Calculated properties

rhombohedral AgBa2O2Br in No. 166 was studied in r²SCAN+rVV10, where its field gradient Vzz (Ag) equals -24.6 ×10²¹ V/m², its field gradient's asymmetry (Ag) equals 0.00, its field gradient Vzz (Ba) equals 15.4 ×10²¹ V/m², its field gradient's asymmetry (Ba) equals 0.00, its quadrupole coupling size (Ba) equals 87.6 MHz and its highest NQR line (Ba) equals 43.8 MHz.